Compound; Symmetry; Method; Result
Zr2Zn3; Fdd2; r2SCAN meta-GGA; "avg. Bader charge (Zr) 1.31 e; avg. Bader charge (Zn) -0.88 e"
AlGa₁₅Mg₄; P4/mmm; r2SCAN meta-GGA; "avg. Bader charge (Mg) 1.58 e; avg. Bader charge (Ga) -0.47 e; avg. Bader charge (Al) 0.70 e"